Computed values

Compound & System & Functional & Remark & H-F distance at the transition state (a bond that the reaction forms) [Å] & O-H distance at the transition state (a bond that the reaction breaks) [Å] & B-F distance at the transition state (a bond that the reaction breaks) [Å] & Lower bound on the transition state's imaginary frequency [cm-1] \\
\hline
amorphous SiO2 with 4.1 OH per nm² & reaction O-H* + O-BF2* → (O)2BF* + HF (later ligand exchange; following O-H* + BF3 → O-BF2* + HF; the grafted B is bonded to one O and one OH of the surface), 1.45 nm² cell & r2SCAN+rVV10 & one patch of a glass that a learned potential made & 1.24 & 2.69 & 1.68 & 425 \\